Simulation summary

| crystal | symmetry | system | theory | remark | electronic density of states near the Fermi level (within about 0.4 eV) [states/eV per atom] |
|---|---|---|---|---|---|
| Y$_{5}$CS$_{5}$ | P-1, triclinic | neutral carbon self-interstitial, supercell of 33 atoms | r²SCAN+SOC | - | 0.138 |
| Ti$_{2}$GaN MAX phase | - | substitutional indium impurity at the gallium site, site fraction 1/8 | LDA | - | 0.448 |
| ordered HfAs$_{0.5}$P$_{0.5}$ | R3m, rhombohedral | substitutional scandium impurity at the hafnium site (site 2 of 2), site fraction 1/26 | PBEsol | - | 0.213 |
| CaNiGa$_{6}$ | P4/mmm, tetragonal | substitutional aluminum impurity at the gallium site (9-fold site), site fraction 1/24 | HSE06 | - | 0.232 |
| WTiSi2C4 | P3m1 | - | LDA+SOC | - | 0.283 |
| Zr2Ta4C5Si | Pm | neutral N interstitial, 24-atom cell | AM05 | - | 0.323 |
| MgAgBi | P4/nmm, tetragonal | substitutional selenium impurity at the bismuth site, site fraction 1/8 | MS0 | - | 0.266 |
| Ag$_{3}$GaAl$_{2}$ | Pmmn, orthorhombic | - | PBEsol | doubtful | 0.229 |
| La$_{2}$Pd$_{3}$InSi$_{4}$ | P-4m2, tetragonal | - | MS-PBEl | - | 0.318 |
| SrNiGe$_{3}$ | I4mm, tetragonal | neutral germanium vacancy (6-fold site), supercell of 25 atoms | HSE06 | - | 0.305 |
| PdNiGe | P31m, trigonal | - | LDA | - | 0.322 |
| NiV$_{2}$Se$_{6}$ | C2/m, monoclinic | substitutional tin impurity at the vanadium site, site fraction 1/6 | rVV10 | - | 0.503 |